Computed values

formula, system, method, remark, result
"La,V-codoped polar orthorhombic HfO₂ (Pca2₁) with 6.25% La and 6.25% V on the cation sites", "stress-free, one Hf₂₈La₂V₂O₆₄ SQS, monodomain, 1 = long axis, 3 = polarization direction with fluorite as the nonpolar reference", LDA, not checked against measurements; functionals disagree widely, piezoelectric constant e33 -1.91 C/m²
pristine β-Ga₂O₃(010), "surface O atom (bonded to 2 Ga, and to Mo of the adsorbate; 0.2 Å below the adsorbate-free surface's top heavy atom) beside reacted MoF6 (split into F4Mo (on Ga and O) and 2 × F (on Ga)), surface concentration Γ = 0.73 nm⁻²", HSE06 ΔSCF on r²SCAN+rVV10 geometries, "its lab check passed, but had no case like this; the surface is metastable, as it has a lower form; other products may be lower; less sure, as electrons probably drifted into a level that the hole pulls down", "core-level O 1s binding energy (from the vacuum level of the adsorbate-free surface, calibrated to one measured line) 537.84 eV; core-level O 1s binding-energy shift (relative to the substrate's own line) 1.55 eV"
α-cristobalite SiO2(101) with 4.9 Cl per nm², "one impact of a neutral 25 eV Ar atom, incident along the normal, aimed at a point 0.1 Å from the highest Si atom, on a line that passes 0.79 Å from Cl 1.9 Å above the top and 0.10 Å from Si at the top, slab at 0 K, depths below the host's highest atom, negative above it", r²SCAN molecular dynamics, "one trajectory, not a mean", kinetic energy of the slab (at 1.2 fs) 0.00 eV; kinetic energy of the slab (at 7.1 fs) 0.00 eV; kinetic energy of the slab (at 13 fs) 0.01 eV; kinetic energy of the slab (at 19 fs) 0.56 eV; kinetic energy of the slab (at 24.3 fs) 4.39 eV; kinetic energy of the slab (at 29 fs) 10.44 eV
amorphous In-Ga oxide (In:Ga = 2:1), "O atom (bonded to 2 In and 1 Ga; 1.54 Å from the defect) at interstitial H (charge +1; as a hydroxyl; nearest metals In at 2.5 Å, In at 2.6 Å, In at 2.8 Å, Ga at 2.8 Å and In at 3.1 Å)", r²SCAN, "such values missed their lab check; a learned potential made the glass; the sign means little, as η is near 1", quadrupole coupling C_Q of ¹⁷O -2.22 MHz; field-gradient asymmetry η 0.98